Calculated properties

1. MnAuCoGe (manganese gold cobalt germanide) in F-43m, in the MnRhCoGe lattice: r²SCAN-L density of states N(E) averaged over approximately EF ± 0.2 eV 0.892 states/eV per atom, Fermi-surface average of vF 3.182 10⁵ m/s, spin polarisation near the Fermi level -50.42 %, largest local spin magnetic moment μ_spin 3.522 μB
2. In₃BN₂P₂ in P3m1, under 3 GPa pressure: HSE06 density of states N(E) averaged over approximately EF ± 0.2 eV 0.052 states/eV per atom
3. Fe-Ag compound FeAg₈ in I4/mmm: LDA density of states N(E) averaged over approximately EF ± 0.2 eV 0.760 states/eV per atom, spin polarisation near the Fermi level -66.95 %, largest local spin magnetic moment μ_spin 2.817 μB
4. V-Ni compound VNi in R-3m: HSE06 density of states N(E) averaged over approximately EF ± 0.2 eV 0.683 states/eV per atom, Fermi-surface average of vF 4.721 10⁵ m/s
5. Mg-Fe-Ir-Sn compound MgFeIrSn in F-43m: r2SCAN density of states N(E) averaged over approximately EF ± 0.2 eV 1.312 states/eV per atom, Fermi-surface average of vF 2.546 10⁵ m/s, spin polarisation near the Fermi level -67.64 %, largest local spin magnetic moment μ_spin 2.587 μB
6. Ta-Cr compound TaCr₇ in I4/mmm, under 6 GPa pressure: TM density of states N(E) averaged over approximately EF ± 0.2 eV 0.602 states/eV per atom
7. PdNiSb₄ (palladium nickel antimonide) in P4/mmm: TM density of states N(E) averaged over approximately EF ± 0.2 eV 0.303 states/eV per atom
8. PtInSi (platinum indium silicide) in P4/nmm: TM density of states N(E) averaged over approximately EF ± 0.2 eV 0.315 states/eV per atom
9. Nb₃Si₂ (niobium silicide) in P4/mbm, (110)-plane biaxial strain: -3%, cell clamped out of plane: PBEsol density of states N(E) averaged over approximately EF ± 0.2 eV 0.688 states/eV per atom, strain energy Es 47.18 meV atom⁻¹, mean in-plane normal stress in the tension-positive convention -16.71 GPa
10. Pd-Sn compound PdSn in Pnma, +0.8% strain applied along the [010] axis: WC density of states N(E) averaged over approximately EF ± 0.2 eV 0.252 states/eV per atom
11. Gd-Co-In compound GdCoIn₅ in P4/mmm: r2SCAN density of states N(E) averaged over approximately EF ± 0.2 eV 0.342 states/eV per atom, spin polarisation near the Fermi level -7.34 %, largest local spin magnetic moment μ_spin 6.844 μB
12. Co-In compound CoIn₆ in P4/mmm, +2% [100] uniaxial strain, lateral dimensions fixed: BEEF-vdW density of states N(E) averaged over approximately EF ± 0.2 eV 0.635 states/eV per atom